First-principles data

crystal  symmetry  system  method  remark  result
indium gallium oxide (amorphous, 1 In per 1 Ga)  -  Ga atom (bonded to 4 O; 3.46 Å from the defect) at interstitial H (charge -1; as H on metal; nearest metals Ga at 1.8 Å, In at 2.0 Å, In at 2.7 Å, In at 3.1 Å and In at 3.4 Å)  HSE06 on r2SCAN geometries  such values missed their lab check; a learned potential made the glass; usually not the lowest form at this charge; includes a lasting rearrangement of the glass  quadrupole coupling C_Q of ⁷¹Ga 16.6 MHz
clean W(110)  -  MoOF4 adsorbed on a full inhibitor layer of bis(dimethylamino)dimethylsilane (bound by SiMe2(NMe2)2 → SiC4H12N* + C2H6N*; 1.3 per nm²), 1.48 nm² cell  rev-vdW-DF2//r2SCAN+rVV10  not checked against measurements  molecular adsorption energy (negative if bound) -1.23 eV
thermal ALD of RuSi on Ru/Si-terminated CsCl-type RuSi(110) from Ru3(CO)12, then SiH3N(CH3)2  -  doses: 10 Pa for 2 s then 100 Pa for 10 s, with 5 s purges  a mean-field microkinetic model on r2SCAN+rVV10//rev-vdW-DF2 (worse than guessing on published processes)  this model missed its lab check; growth from the precursor alone may be false; the model has no sink for the precursor's carbon, so any that stays limits growth; saturation is unsure, as dense layers rebuild the surface; no growth of RuSi, with solid C favoured; that may be false, as this functional puts deposition too far uphill; not yet steady  net Ru growth per cycle (100 °C) 0.11 atoms/nm²; net Si growth per cycle (100 °C) 0.043 atoms/nm²
adjacent W and Se vacancies in a freestanding 2H-WSe2 monolayer  -  -  hybrid DFT (HSE06)  such sites, shapes and spins missed their lab check  net spin moment (charge +1) 1 μB; net spin moment (charge 0) 0.0 μB; net spin moment (charge -1) 1 μB; net spin moment (charge -2) 0.0 μB
the reaction SiH2F* → SiHF* + H* on Si/Ti-terminated Ti5Si3(0001)  -  -  optB88-vdW//rev-vdW-DF2  the same calculation in rev-vdW-DF2 missed its lab check; the program warned about an electronic state  activation barrier from the adsorbed reactant 0.50 eV
monoclinic ZrO2  P21/c  Re on Zr's site, net spin 3 μB at charge 0 and 2 μB at charge -1  DD-r2SCAN  such barriers missed their lab check, and real ones can be far lower  Marcus capture barrier (electron capture at charge 0) 0.00 eV
gas-phase dissociative electron attachment e⁻ + GaMe2I → GaMe2⁻ + I  -  -  ωB97M-V//ωB97X-D3(BJ)  not checked against measurements  thermochemical threshold energy at 0 K 2.38 eV
an isolated pair of neutral Be and Sn atoms  -  lowest electronic state found, relative to the separate atoms  scalar-relativistic PBE0  not checked against measurements  interaction energy (0.9 Å apart) 64.92 eV; interaction energy (1 Å apart) 42.85 eV; interaction energy (1.1 Å apart) 29.05 eV; interaction energy (1.2 Å apart) 20.01 eV; interaction energy (1.3 Å apart) 13.83 eV; interaction energy (1.4 Å apart) 9.493 eV
*CH3CCH → *CH2CCH + *H over Rh(211)  -  -  harmonic transition-state theory on rev-vdW-DF2  this method missed its lab check on barriers  log10 of the forward rate constant in s⁻¹ (200 °C) 7.8; log10 of the forward rate constant in s⁻¹ (300 °C) 8.6; log10 of the forward rate constant in s⁻¹ (400 °C) 9.2; log10 of the backward rate constant in s⁻¹ (300 °C, per site at unit coverages) 7.3; log10 of the reaction probability per collision from the gas (300 °C) 0.0
reaction dmap* → CH3N(CH3)CH2C(CH3)O* + H* on Ni-terminated δ-Ni2Si(100) (axes b < a < c)  -  dmap: 1-dimethylamino-2-propoxide  rev-vdW-DF2  not checked against measurements  reaction energy (each species adsorbed separately) 0.53 eV
the third transition state in the aqueous cleavage of the Si-N bond of Si(OH)3-N(SiH3)2 (a cluster model of silicon nitride) by HF2⁻  -  3 further explicit waters, etchant at 1 mol/L, associative path; at this point: Si-N breaks  B3LYP-D4/C-PCM  -  Si-N distance (bond to the leaving group) 2.384 Å; magnitude of the imaginary frequency 189 cm-1
Y-O bond scission in Y(OH)2(H2O)-OSi(OH)3 (Y silicate cluster model) by aqueous HF in the presence of H3O⁺  -  3 further explicit waters, etchant at 1 mol/L, its parts already together, an alternative to the lowest path found, a path on which the metal first binds the new group  PBE0-D3(BJ)/SMD//B3LYP-D4  this method missed its lab check; the metal has fewer neighbors than in many solids, so may react far more easily than its film; the metal may hold too few waters; ωB97M-V's barriers on metals are below measured ones; forms with a further bridge, which can be much lower, were left out  Gibbs energy barrier at 25 °C (largest rise from the reactants or any minimum reached first) 42.8 kJ/mol
bare Ru(0001)  -  C atom (in C11H13Hf; bonded to H, 2 C and Hf, and to Ru of the surface; one of 2 alike) of reacted HfCp2Me2 (split into C11H13Hf (on Ru) and CH3 (on Ru)), coverage 0.99 per nm²  PBEsol ΔSCF on r2SCAN+rVV10 geometries  not checked against measurements; other products may be lower  core-level C 1s binding-energy shift (relative to C bonded to H, 2 C and Hf in gaseous HfCp2Me2, after adding the adsorbate-free surface's work function) -0.33 eV
indium zinc oxide (amorphous, 5 In per 1 Zn)  -  In atom (bonded to 6 O at 2.09 to 2.37 Å), defect-free, quenched sample 2  LAK on r2SCAN geometries  such values missed their lab check, which had only other elements; a learned potential made the glass  quadrupole coupling C_Q of ¹¹⁵In -225 MHz
stack of α-In2Se3-type In2S3 (fourfold side up), α-In2Se3-type In2S3 (fourfold side up) and α-In2Se3-type In2S3 (fourfold side down) (bottom to top) in AcBbA BaCcB CaAbC stacking  -  sites lettered from the bottom, anions in capitals  r2SCAN+rVV10  not checked against measurements; rough, as the gap is nearly or fully closed  valence band maximum relative to the vacuum above (at 0.25 of the way from Γ to M) -6.073 eV; share of the valence band maximum on layer 1 from the bottom 100 %; share of the valence band maximum on layer 2 from the bottom 0.00 %; share of the valence band maximum on layer 3 from the bottom 0.00 %; conduction band minimum relative to the vacuum above (at Γ) -6.038 eV; share of the conduction band minimum on layer 1 from the bottom 3 %
fluorinated rutile SnO2(110), with 4.7 terminal F and 4.7 bridging F per nm², after adsorbing 0.8 HF per nm²  -  1.29 nm² cell  RPBE//r2SCAN+rVV10  sensitive to the slab's thickness  shift of the vacuum level from the unmodified surface (against the potential deep in the slab) 0.01 eV
argutite (germanium(IV) oxide)  -  V_Ge center, charge -3, spin 1/2, about C1 symmetry, nucleus: O with 2 Ge at 1.77 Å, 2.78 Å from the atom with the most spin  r2SCAN on HSE06 geometries  -  quadrupole coupling eQVzz/h of ¹⁷O -6.60 MHz; net spin on the atom (in its Voronoi cell) 0.034 electrons
gas-phase dissociation Ta(NtBu)(OH)2 → Ta(OH)2 + NtBu  -  -  ωB97M-V//ωB97X-D3(BJ)  not checked against measurements; a ground state's spin is unsure  bond dissociation energy at 0 K 5.56 eV
indium gallium oxide (amorphous, 3 In per 1 Ga)  -  Ga atom (bonded to 4 O; 3.11 Å from the defect) at interstitial H (charge -1; as H on metal; nearest metals In at 1.8 Å, In at 2.0 Å, Ga at 2.8 Å, In at 3.0 Å and Ga at 3.1 Å)  DFT (r2SCAN)  not checked against measurements; a learned potential made the glass; usually not the lowest form at this charge; without the cell's charged background, about 0.2 eV higher per unit of positive charge; with the core hole its sign may differ  initial-state Ga 1s binding-energy shift (relative to its element's mean in the defect-free film) -0.23 eV; initial-state Ga 1s binding-energy shift (relative to the same atom without the defect) -0.19 eV
gas-phase dissociation SnHMe2⁻ → SnMe2⁻ + H  -  -  ωB97M-V//ωB97X-D3(BJ)  not checked against measurements  dissociation energy at 0 K 2.84 eV
In-Ga-Zn oxide (amorphous, 4:2:3 metal atomic ratio)  -  O atom (bonded to 1 Ga and 3 Zn at 1.90 to 2.14 Å), defect-free, quenched sample 1  LAK on r2SCAN geometries  such values missed their lab check; a learned potential made the glass  quadrupole coupling C_Q of ¹⁷O 3.44 MHz
β-Si3N4(0001) with 6.0 surface NH2 and 6.0 surface NH species per square nanometre  -  reaction N-H* + Ru(EtCp)2 → N-Ru(EtCp)* + EtCpH (first ligand exchange), 1.50 nm² cell  r2SCAN+rVV10  this method missed its lab check on barriers  activation barrier (from the adsorbed state) 2.93 eV; transition-state energy (relative to the separated reactants) 2.19 eV; reverse barrier (from the adsorbed products) 0.68 eV; overall barrier (largest rise from any state to a later one, desorption included) 2.93 eV
Σ33 (118) symmetric [1-10] tilt grain boundary in fcc aluminum  -  -  DFT-PBEsol  the same calculation in r2SCAN missed its lab check  grain boundary energy 0.526 J/m²
bare TiN(100) versus amorphous SiO2 with 4.1 OH per nm²  -  initial uptake of tricarbonyl(trimethylenemethane)ruthenium after the inhibitor pyridine (100 Pa; a full layer wherever it stays), precursor at 10 Pa  transition-state theory on optB88-vdW//r2SCAN+rVV10 (no better than guessing on published processes)  r2SCAN+rVV10 missed its lab check on sticking probabilities; first steps on ideal surfaces, not a film's selectivity; one patch of a glass that a learned potential made; the limits are for a further step that takes 1 s or no time; the reference surface relaxed to a lower form; the slab has a lower form; this approach missed its lab check on selectivity; uptake on TiN(100) is rough  lower limit of log10 of the uptake rate on TiN(100) over that on SiO2 (150 °C) -23.0; lower limit of log10 of the uptake rate on TiN(100) over that on SiO2 (250 °C) -21.1; lower limit of log10 of the uptake rate on TiN(100) over that on SiO2 (350 °C) -19.6; upper limit of log10 of the uptake rate on TiN(100) over that on SiO2 (150 °C) -16.1; upper limit of log10 of the uptake rate on TiN(100) over that on SiO2 (250 °C) -11.0; upper limit of log10 of the uptake rate on TiN(100) over that on SiO2 (350 °C) -7.3
SiH3CH2CHCH2* → CH2CHCH2* + SiH3* on Si-terminated IrSi(011) (b < a < c)  -  -  r2SCAN+rVV10//rev-vdW-DF2  the same calculation in rev-vdW-DF2 missed its lab check; it probably has a faster way to split  energy of the transition state relative to the gas-phase reactant -0.21 eV
dissociation step *CHCHCH → *C2H2 + *CH on the (110) facet of CoAl terminated by both Al and Co  -  -  harmonic transition-state theory on rev-vdW-DF2  this method missed its lab check on barriers  log10 of the forward rate constant in s⁻¹ (200 °C) 9.1; log10 of the forward rate constant in s⁻¹ (300 °C) 9.8; log10 of the forward rate constant in s⁻¹ (400 °C) 10.3; log10 of the backward rate constant in s⁻¹ (300 °C, per site at unit coverages) 2.2
CCCCC* → CCC* + C2* on Si-terminated CoSi2(111)  -  -  RPBE//rev-vdW-DF2  the surface itself rearranges  activation barrier from the adsorbed reactant 1.49 eV
TiN  Fm-3m  in biaxial tension in (110), equal strains in the plane, free along its normal  DFT (r2SCAN)  run without spin, though a magnetic state lies lower at the highest stress  mean in-plane true stress (at 0.8% biaxial strain) 4.92 GPa; mean in-plane true stress (at 2% biaxial strain) 11.7 GPa; mean in-plane true stress (at 4% biaxial strain) 21.6 GPa; mean in-plane true stress (at 6% biaxial strain) 30.0 GPa; mean in-plane true stress (at 8% biaxial strain) 37.4 GPa
HF adsorbed on chlorinated rutile TiO2(110) with 2.6 terminal and 2.6 bridging Cl per nm²  -  coverage 0.87 per nm², intact  rev-vdW-DF2//r2SCAN+rVV10  not checked against measurements; depends on the slab's thickness  adsorption energy (negative if bound) -0.79 eV
gas-phase dissociative ionization e⁻ + GeH2Me2 → GeH2Me⁺ + CH3 + 2 e⁻  -  -  r2SCAN-D4//ωB97X-D3(BJ)  not checked against measurements  thermochemical threshold energy at 0 K 10.54 eV
HfO2:Gd,Ta (3.12 and 3.12 cat%, respectively) in the monoclinic P21/c phase  -  stress-free, one quasi-random Hf30GdTaO64 cell  r2SCAN+rVV10  -  mean Born effective charge of Gd 3.98 e; mean Born effective charge of Hf 5.15 e; mean Born effective charge of Ta 6.17 e; mean Born effective charge of O -2.57 e
the gas-phase reaction Ni(acac)2 + H2 → NiH(acac) + Hacac  -  acac: acetylacetonato  transition-state theory on CCSD(T)//PBE0-D3(BJ)  not checked against measurements; the saddle lies below the separated products; a ground state's spin is unsure; the program warned about an electronic state; the products need a change of spin; oxidative addition wasn't searched  log10 of the rate per molecule in s⁻¹ under 100 Pa of the co-reactant (200 °C) -9.0; log10 of the rate per molecule in s⁻¹ under 100 Pa of the co-reactant (300 °C) -6.6; log10 of the rate per molecule in s⁻¹ under 100 Pa of the co-reactant (400 °C) -5.0